Simulation summary

According to r2SCAN meta-GGA, PbRu(PO4)2 (C2/m) has an average electron effective mass of 6.20 mₑ.
At the r2SCAN meta-GGA level, La2Pd6As (R-3m) shows a modulus of rigidity (G) of 31.1 GPa, a modulus of elasticity in tension of 85.9 GPa, a Poisson's ratio of 0.38, a calculated density of 9.57 g/cm3, a bulk modulus of elasticity of 120 GPa and a universal anisotropic index of 0.03.
At the r²SCAN shifted to the HSE06 gap level, Sc3Np(BO3)4 (C2) shows a n∞ of 1.80, an electronic dielectric constant of 3.25, a n(589 nm) of 1.83, a birefringence Δn at long wavelengths of 0.068, a birefringence at 589 nm of 0.072 and a reciprocal dispersive power of 49.
According to r2SCAN meta-GGA, Ti2Pd3Cu (P4mm) has an ε2^inter(0.5 eV) of 46, an ε2^inter(0.75 eV) of 25, an ε2^inter(1 eV) of 17, an ε2^inter(1.25 eV) of 13, an ε2^inter(1.5 eV) of 15 and an ε2^inter(2 eV) of 19.
At the HSE06 hybrid DFT level, LiFeF3 (P21/m) shows a calculated Eg (direct) of 3.74 eV.
According to r2SCAN meta-GGA, Ca2LuNbO6 (P21/c) has a stiffness matrix element C46 of 5.9 GPa.
According to r²SCAN shifted to the HSE06 gap, La2Ti3O9 (P21) has an energy at which direct absorption first reaches 1 per micrometre of 4.62 eV, a calculated onset–gap separation (E_onset − E_gap) of 0.22 eV, an energy at which direct absorption first reaches 10 per micrometre of 5.23 eV, a linear absorption coefficient (direct transitions, 589 nm) of 0.00 per μm and an ideal solar cell efficiency for a 0.5 μm thick absorber with direct absorption only of 0.0 %.
At the r2SCAN meta-GGA level, Rb4PdO4 (C2/m) shows a plasma frequency of 0.22 eV, an rms Fermi velocity ⟨v_F²⟩^(1/2) of 0.49 ×10⁵ m/s, a resistivity–mean free path product (ρλ) of 523 ×10⁻¹⁶ Ω m², a ħω_p,min of 0.11 eV, a max. plasma freq. of 0.27 eV and a product of resistivity and electron mean free path along the most favourable axis of 358 ×10⁻¹⁶ Ω m².
According to r²SCAN+U+rVV10, Tl2NiCl8 (C2/m) has a ⟨V_Bader⟩(Tl) of 17.9 Å^3, a ⟨V_Bader⟩(Ni) of 10.1 Å^3 and a ⟨V_Bader⟩(Cl) of 29.2 Å^3.
According to r²SCAN+U shifted to the HSE06 gap, Ca3FeRhO6 (R-3c) has a refractive index perpendicular to the c axis at 589 nm of 2.14 and a refractive index along the c axis at 589 nm of 2.49.
According to HSE06 hybrid DFT, SrCuAlS3 (P21/m) has a calculated electronic band gap of 2.19 eV.
At the r²SCAN+rVV10 level, Nb3SBr6Cl (P3m1) shows an average volume per atom of 24.8 Å³ per atom.
According to r2SCAN meta-GGA, Sr2Ca3Au4 (P21/c) has an orbital-resolved DOS at EF for Sr 4d (eV⁻¹ per Sr atom) of 0.55, an orbital-resolved DOS at EF for Ca 3d (eV⁻¹ per Ca atom) of 0.40 and an orbital-resolved DOS at EF for Au 5d (eV⁻¹ per Au atom) of 0.034.
At the r2SCAN meta-GGA level, KTaP2O6(P2O7) (P212121) shows a hole mass along the b-axis of 7.8 mₑ.
At the r2SCAN meta-GGA level, La5AgSn3 (P63/mcm) shows a net spin magnetic moment including spin–orbit interaction of 1.86 μB per formula unit.
According to r²SCAN+U+rVV10, CoTeO4 (P2/m) has a mean local plus induced spin moment per Co atom of 3 Bohr magnetons.
According to r2SCAN meta-GGA, AmGeF7 (P21) has a ⟨V_Bader⟩(Am) of 17.2 Å^3, a ⟨V_Bader⟩(Ge) of 5.4 Å^3 and a ⟨V_Bader⟩(F) of 14.5 Å^3.
At the r²SCAN + spin-orbit coupling level, Ac2ONF (P3m1) shows a r2SCAN Eg w/ SOC of 2.10 eV.
According to r²SCAN+rVV10, Na2LiI2Br (Cmc21) has an energy above the convex hull of 32 meV atom⁻¹, a cohesive energy (E_coh) of 2.91 eV/atom, a calculated density of 3.57 g/cm3 and a DFT+SOC formation energy of -1.517 eV/atom.
At the r²SCAN+rVV10 level, TlHgIBr2 (P21/m) shows a per-atom electron population of the occupied Tl(6s) states of 2.0, a VBM-referenced center of mass of the occupied Tl 6s partial DOS of -3.66 eV, a per-atom electron population of the occupied Tl(6p) states of 0.9, a per-atom electron population of the occupied Hg(5d) states of 10, a VBM-referenced center of mass of the occupied Hg 5d partial DOS of -5.91 eV and a per-atom electron population of the occupied I(5p) states of 5.3.
At the r2SCAN meta-GGA level, La2Pd4Zn3Ge (P-4m2) shows a nearest-neighbour Pd–Zn distance of 2.49 angstrom, a nearest-neighbour Pd–Ge distance of 2.52 angstrom and a nearest-neighbour La–Pd distance of 3.25 angstrom.
According to r2SCAN meta-GGA, FeCo4Al5 (P4/mmm) has a stiffness matrix element C11 of 333 GPa, a stiffness matrix element C12 of 84.9 GPa, a stiffness matrix element C13 of 104 GPa, a stiffness matrix element C33 of 242 GPa, a stiffness matrix element C44 of 138 GPa and a stiffness matrix element C66 of 146 GPa.
At the GW (G₀W₀@r²SCAN) level, Mg2CdZn2S5 (I-4m2) shows a calculated Eg (direct) of 3.90 eV, a Z(VBM) of 0.78, a quasiparticle residue at the bottom of the conduction band of 0.82, a bandgap calculated with spin–orbit coupling (SOC) of 3.88 eV and a calculated smallest same-k valence-to-conduction gap with SOC of 3.88 eV.
At the r2SCAN meta-GGA level, SrY (P4/nmm) shows a first-neighbor distance r(Y–Y) of 3.46 angstrom and a nearest-neighbour Sr–Y distance of 3.88 angstrom.